With HSE12s, we obtain for Cr3Hf2Ta3C8 (P2/m) a density of states within about 0.4 eV of the Fermi energy of 0.155 states/eV per atom, an electron spin polarization in an energy window around EF of 27.63 % and a largest on-site spin moment of 2.586 μB. With LAK, we obtain for Mo6AgSe8 (R-3) a density of states within about 0.4 eV of the Fermi energy of 0.531 states/eV per atom. With PBEsol, we obtain for Y12AlSn3 (P4/mmm) (+2.25% shear strain between [110] and [001]) a density of states within about 0.4 eV of the Fermi energy of 1.194 states/eV per atom, a strain-induced change in total energy of 1.640 meV per atom and a τ of 0.870 GPa. Calculations on In4Al2N3Sb3 (P3m1) with SCAN yield a density of states within about 0.4 eV of the Fermi energy of 0.339 states/eV per atom. With PBEsol, we obtain for LaAuTiO4 (P4/nmm) (at 9 GPa) a density of states within about 0.4 eV of the Fermi energy of 0.090 states/eV per atom. With PBEsol, we obtain for ruthenium(VI) oxide (R-3c) a density of states within about 0.4 eV of the Fermi energy of 0.715 states/eV per atom. With LDA, we obtain for MnRuZnGa (F-43m) (spins up-up-down-down) a density of states within about 0.4 eV of the Fermi energy of 0.828 states/eV per atom, a largest on-site spin moment of 2.604 μB and an energy relative to the solution from a ferromagnetic initial guess of 187.2 meV per Mn atom. Calculations on Mo2As2P (Imm2) (Imm2 order with 30% unlike pairs) with PBEsol yield a density of states within about 0.4 eV of the Fermi energy of 0.268 states/eV per atom. With PBEsol, we obtain for YRu3AlSn (P63/mmc) a density of states within about 0.4 eV of the Fermi energy of 1.137 states/eV per atom. Calculations on La6InSe8 (Fm-3m) with HSE06 yield a density of states within about 0.4 eV of the Fermi energy of 0.294 states/eV per atom, a polycrystalline shear modulus in the Voigt-Reuss-Hill approximation of 27.27 GPa, an E_Hill of 71.22 GPa, an elastic constant C11 of 145.9 GPa, an elastic constant C12 of 18.76 GPa and an elastic constant C44 of 14.19 GPa. With r²SCAN, we obtain for ordered Ti0.5Zr0.5N (C2/m) (-0.8% uniaxial strain along [010]) a density of states within about 0.4 eV of the Fermi energy of 0.385 states/eV per atom, a strain-induced change in total energy of 0.883 meV per atom and a uniaxial stress σ (positive in tension) of -3.162 GPa. Calculations on BaSrCdLaTe4 (Imma) (Imma order with 50% unlike pairs) with PBEsol (remark: doubtful: the average over energy may be far from the value at the Fermi level itself, and can even change the other way) yield a density of states within about 0.4 eV of the Fermi energy of 0.464 states/eV per atom. Calculations on ordered Sr0.75Ca0.25Ag2 (C2) with PBEsol yield a density of states within about 0.4 eV of the Fermi energy of 0.389 states/eV per atom. Calculations on Mn3Co2PtNi2 (Fmm2) with r²SCAN (remark: doubtful: it relaxed to a cell whose proportions differ from the given one's by over 8%) yield a density of states within about 0.4 eV of the Fermi energy of 0.633 states/eV per atom and a largest on-site spin moment of 3.814 μB. With r²SCAN, we obtain for Zr4ZnCdN (P-1) (on the lattice of Zr4ZnCdO) a density of states within about 0.4 eV of the Fermi energy of 0.701 states/eV per atom. With HSE06, we obtain for Sr8Ir4CoPd3 (R3m) a density of states within about 0.4 eV of the Fermi energy of 0.424 states/eV per atom, an electron spin polarization in an energy window around EF of -6.92 % and a largest on-site spin moment of 2.116 μB. With BLYP, we obtain for YInRu2O7 (Imma) (remark: not the ground state) a density of states within about 0.4 eV of the Fermi energy of 0.601 states/eV per atom, an electron spin polarization in an energy window around EF of -41.91 % and a largest on-site spin moment of 1.258 μB. With TM, we obtain for Au8Cd3 (C2/m) (on the lattice of Au8Ag3) a density of states within about 0.4 eV of the Fermi energy of 0.281 states/eV per atom. With SG4, we obtain for triplatinum tetroxide (Pm-3n) (-1.5% uniaxial strain along [001], other dimensions held) (remark: doubtful) a density of states within about 0.4 eV of the Fermi energy of 0.636 states/eV per atom. Calculations on Co21B6Sn2 (Fm-3m) with MGGAC yield a density of states within about 0.4 eV of the Fermi energy of 0.805 states/eV per atom, an electron spin polarization in an energy window around EF of -54.79 % and a largest on-site spin moment of 2.168 μB. Calculations on Ni12AlAs3 (P4/mmm) with MS-PBEl yield a density of states within about 0.4 eV of the Fermi energy of 0.795 states/eV per atom. With TM, we obtain for Ni2Cu7Sn3 (P3m1) a density of states within about 0.4 eV of the Fermi energy of 0.318 states/eV per atom. With r²SCAN, we obtain for Ti8C2N3 (C2/m) (+0.75% biaxial strain in the (001) plane) a density of states within about 0.4 eV of the Fermi energy of 0.515 states/eV per atom, a strain-induced change in total energy of 1.627 meV per atom and an avg. in-plane stress (+ = tension) of 3.029 GPa. With r²SCAN, we obtain for TiW3Co8 (P3m1) a density of states within about 0.4 eV of the Fermi energy of 1.116 states/eV per atom, an electron spin polarization in an energy window around EF of -24.90 % and a largest on-site spin moment of 1.593 μB.